Computed values

formula & symmetry & method & volume per atom [A^3/atom] \\
\hline
YSc$_{2}$N$_{3}$ & P$\bar{3}$m1, trigonal & PET-MAD-S 1.6+D3(BJ) (machine-learned potential) & 12.2 \\